{"formula": "amorphous Si3N4 terminated with 4.3 F and 4.3 NH per nm²", "case": "C atom (bonded to 2 C and N) of intact adsorbed aniline, at a coverage of 0.86/nm²", "xc": "r²SCAN+rVV10", "remark": "one small patch, and a learned potential made the glass; the surface is metastable, as it has a lower form", "interatomic distance between bonded C atoms [Å]": 1.39, "d_C-N [Å]": 1.44, "vertical offset Δz from the highest non-H atom of the pre-adsorption surface [Å]": 0.7}
{"formula": "sapphire (Al2O3)", "case": "complex formed by a C-on-Al substitution and a C-on-O substitution (CAl–CO), C1-symmetric defect with net charge 0", "xc": "HSE06 at r²SCAN's lattice", "d(C–C) at the defect [Å]": 1.347}
{"formula": "cubic InP", "sg": "F-43m", "case": "complex formed by a C-on-P substitution and a C-on-P substitution (CP–CP), charge state +2, Cs symmetry", "xc": "HSE06 at r²SCAN's lattice", "C-C bond distance at the defect in a 64-site cell with one k-point [Å]": 1.256}